Simulation summary

At the r2SCAN+rVV10 with HSE06 band edges level, R-3m KBiS₂(10-14) covered by Fm-3m NaI(110) shows a valence offset (film less substrate) of -0.501 eV and a conduction offset (film less substrate) of 2.27 eV. At the r2SCAN+rVV10 level, Pmn21 Cu2MgSiSe4(010) on P63mc CdS(10-10) shows a work of separation of 0.813 J/m², a shortest distance across of 2.26 Å and an interface dipole of -0.443 eV. At the r2SCAN+D4 level, BiGeTe3 in R-3 shows a bulk modulus of 21 GPa. According to r2SCAN+rVV10 with HSE06 band edges, P4₂/mnm GeO₂(100) covered by Pbcn AlTaO₄(010), lattice match 2 has a valence offset (film less substrate) of 1.42 eV and a conduction offset (film less substrate) of 2.66 eV. At the r2SCAN+rVV10 level, Fm-3m Cu(111) on top of R-3 ScCl₃(0001) (remark: this method failed a lab check: work of separation) shows a work of separation of 0.287 J/m². According to DFT (r2SCAN), orthorhombic Ca₂Hg(010) surface in Pnma, No. 62 has a work function of 2.82 eV. According to r2SCAN+rVV10, Fd-3m La₂Hf₂O₇(110) on top of P-4m2 CdZnTe₂(100) [zincblende (110)] has a work of separation of 0.485 J/m², a shortest distance across of 1.91 Å and an interface dipole of -1.22 eV. According to r2SCAN+rVV10 with HSE06 band edges, R-3m RbLaO₂(0001) covered by P-3m1 SnS₂(0001) has a valence offset (film less substrate) of -1.29 eV and a conduction offset (film less substrate) of -3.76 eV. According to r2SCAN+rVV10, Pmna PdP2O6(010) on Pm-3m BaZrO3(100) has a shortest distance across of 2.24 Å. According to r2SCAN+rVV10, P6₃/m Nb₃Se₄(10-10) on top of P-4m2 InGaAs₂(100) [zincblende (110)] has a shortest distance across of 2.55 Å and an interface dipole of -0.871 eV. According to r2SCAN+rVV10 with HSE06 band edges, P4₂/mnm GeO₂(110) covered by F-43m AlSb(110) has a valence offset (film less substrate) of 3.28 eV and a conduction offset (film less substrate) of 1.08 eV. At the DFT (r2SCAN) level, Zr3Cd on amorphous SiO2 (remark: a learned potential made the glass) shows an effective work function of 3.62 eV, a work function of the parted electrode of 3.64 eV and a unrelaxed work of separation of 1.39 J/m². At the r2SCAN+rVV10 level, Fd-3m SrPd2(100) on P63/mmc YCuO2(10-10) (remark: this method failed a lab check: work of separation) shows a work of separation of 1.05 J/m². According to r2SCAN with HSE06 band edges, a-HfO₂ with a Ta₃Ba overlayer (remark: a learned potential made the glass; doubtful) has a hole barrier of 4.66 eV. According to r2SCAN+rVV10, Fm-3m Ag(100) on Pnma Sb2S3(100) has a shortest distance across of 2.43 Å and an interface dipole of 0.00265 eV. At the r2SCAN+rVV10 level, Fm-3m PtSn₂(111) on top of P-3m1 SrMg₂N₂(0001) shows a shortest distance across of 2.18 Å and an interface dipole of 1.69 eV. According to r2SCAN+rVV10, P6₃/mmc C(0001) on top of I4/mmm KrF₂(112) (remark: this method failed a lab check: work of separation) has a work of separation of 0.202 J/m². According to r2SCAN+rVV10 with HSE06 band edges, P6₃/mmc MoTe₂(0001) with a Pm-3m LuMg(111) overlayer (remark: this method failed a lab check: a barrier's change between two metals on one substrate) has an electron barrier of 0.360 eV and a hole barrier of 0.848 eV. According to r2SCAN+rVV10, Cmcm BaPd(010) on top of F-43m CdTe(110) has a shortest distance across of 2.65 Å and an interface dipole of -2.26 eV. At the r2SCAN+rVV10 level, Pnma LaScO₃(100) on top of F-43m AlAs(110) shows a work of separation of 1.92 J/m², a shortest distance across of 1.78 Å and an interface dipole of -1.74 eV. According to r2SCAN+rVV10, Fm-3m LaN(100) on I-42d CuInS2(110) has a work of separation of 1.10 J/m², a shortest distance across of 1.92 Å and an interface dipole of -2.63 eV. According to r2SCAN+rVV10 with HSE06 band edges, Pnma NaMgF₃(010) with a Fm-3m ScSe(100) overlayer (remark: this method failed a lab check: a barrier's change between two metals on one substrate) has an electron barrier of 0.905 eV and a hole barrier of 8.70 eV. According to r2SCAN+rVV10, Fm-3m NdSb(100) on top of Fm-3m MgO(100) has a shortest distance across of 2.48 Å and an interface dipole of 0.906 eV. At the r2SCAN+rVV10 level, I4/mcm W5Si3(101) on Pna21 CdP2(010), fit 2 (remark: this method failed a lab check: work of separation) shows a work of separation of 2.19 J/m². According to DFT (r2SCAN), SrSc2Te4 in Pnma has a volume of 31.2 Å³ per atom. According to r2SCAN+rVV10 with HSE06 band edges, F-43m SiC(110) with a P-62m Pd₂Si(10-10) overlayer (remark: this method failed a lab check: a barrier's change between two metals on one substrate) has an electron barrier of 0.589 eV and a hole barrier of 1.63 eV. According to r2SCAN+rVV10 with HSE06 band edges, P6₃/mmc MgMoN₂(10-12) covered by Fm-3m SrF₂(110) has a valence offset (film less substrate) of -6.13 eV and a conduction offset (film less substrate) of 1.66 eV. At the r2SCAN+rVV10 with HSE06 band edges level, Pnma SrZnO₂(101) with a Fm-3m Au(100) overlayer, lattice match 2 (remark: this method failed a lab check: a barrier's change between two metals on one substrate) shows an electron barrier of 2.46 eV and a hole barrier of 1.39 eV. According to r2SCAN+rVV10 with HSE06 band edges, I4/mmm Sr₃Ti₂O₇(001) covered by P6₃/mmc MoSe₂(0001) has a valence offset (film less substrate) of 0.0224 eV and a conduction offset (film less substrate) of -2.03 eV. According to r2SCAN+rVV10, Im-3m Li(111) on top of P6₃/mmc Hf₃Al₃C₅(0001) has a work of separation of 2.03 J/m², a shortest distance across of 2.51 Å and a contact potential of -0.327 eV. According to r2SCAN+rVV10, Fm-3m Pd(111) on top of C2/c Nb₂O₅(100) (remark: this method failed a lab check: work of separation) has a work of separation of 1.27 J/m². According to r2SCAN+rVV10, Bi(0001) in contact with ZrN(110) has a work of separation of 1.24 J/m², a work of adhesion (at most twice the metal's surface energy) of 0.622 J/m², a contact angle of 0 degrees and a spacing of 2.62 Å.